{"compound": "CsSiF5 (110)", "space_group": "#5", "method": "r2SCAN+rVV10", "surface energy per unit area [J m-2]": 0.16}
{"compound": "La8PdTa6MoO32", "space_group": "P1", "system": "(011) surface", "method": "r²SCAN", "surface energy per unit area [J m-2]": 1.17}
{"compound": "Ni2PtGa3 (101)", "space_group": "#19", "system": "ISPIN = 1", "method": "r²SCAN", "surface energy per unit area [J m-2]": 1.53}
{"compound": "MoO3 (211)", "space_group": "#217", "method": "r2SCAN+U", "remark": "may be polar", "surface energy per unit area [J m-2]": 1.01}
{"compound": "W18CS35 (01-12)", "space_group": "#156", "method": "r2SCAN+rVV10", "remark": "may be polar", "surface energy per unit area [J m-2]": 1.09}
{"compound": "TiO2", "space_group": "Pbca", "system": "(411) surface", "lab value": "TiO2 (rutile, P42/mnm): mean surface energy = 2.2 J/m² (anhydrous surface)", "method": "r²SCAN", "surface energy per unit area [J m-2]": 1.00}
{"compound": "Ir4Sn5 (113)", "space_group": "#116", "method": "r²SCAN", "remark": "perhaps lowered by a distortion", "surface energy per unit area [J m-2]": 1.39}
{"compound": "Pt3Ga2Si4 (001)", "space_group": "#127", "method": "r²SCAN", "surface energy per unit area [J m-2]": 1.27}
{"compound": "Ag2S2O7 (001)", "space_group": "#15", "method": "r2SCAN+rVV10", "surface energy per unit area [J m-2]": 0.47}
{"compound": "CdAlSiP3 (100)", "space_group": "#4", "method": "r2SCAN+rVV10", "surface energy per unit area [J m-2]": 0.87}
{"compound": "Hf3BO (100)", "space_group": "#62", "method": "r²SCAN", "surface energy per unit area [J m-2]": 2.01}
{"compound": "Na3O(OH)", "space_group": "#62", "system": "(101) face", "method": "r²SCAN", "surface energy per unit area [J m-2]": 0.49}